formula	theory	remark	thermodynamic threshold energy at 0 K [eV]
gas-phase dissociative ionization e⁻ + SiCl2(NHMe2) → SiCl2⁺ + HNMe2 + 2 e⁻	PBE0-D3(BJ)//ωB97X-D3(BJ)	not checked against measurements	10.71